1. Ge3Sb2O9 (P63/m): r2SCAN+rVV10 phonon free energy Fph(50 K) 70 meV/atom, phonon free energy Fph(100 K) 67 meV/atom, phonon free energy Fph(200 K) 55 meV/atom, phonon free energy Fph(298 K) 36 meV/atom, phonon free energy Fph(600 K) -58 meV/atom, phonon free energy Fph(1000 K) -238 meV/atom
2. EuLi2K5F10 (Pnma, no. 62): r2SCAN meta-GGA ω_max 618 cm⁻¹, highest LO phonon frequency at Γ 617 cm⁻¹, DOS-weighted average phonon frequency ωav 231 cm⁻¹, Debye temperature from the mean phonon frequency 443 K, largest phonon DOS gap 66 cm⁻¹, E_ZPE 43.0 meV/atom
3. MoNa3O3F3 (R3, no. 146), free carriers (electrons): HSE06 + spin-orbit coupling peak thermoelectric power factor per relaxation time at room temperature 5.9 ×10¹⁰ W/(m K² s), peak thermoelectric power factor per relaxation time at 600 K 9.2 ×10¹⁰ W/(m K² s), peak thermoelectric power factor per relaxation time at 900 K 8.9 ×10¹⁰ W/(m K² s)
4. Zn(NO3)2·2H2O (P21/c): r2SCAN+rVV10 r.m.s. amplitude of vibration of hydrogen parallel to the a axis at 298 K 0.192 Å, √⟨u_b²⟩ of H at 298 K 0.191 Å, √⟨u_c²⟩ of H at 298 K 0.211 Å, r.m.s. amplitude of vibration of oxygen parallel to the a axis at 298 K 0.118 Å, √⟨u_b²⟩ of O at 298 K 0.146 Å, √⟨u_c²⟩ of O at 298 K 0.128 Å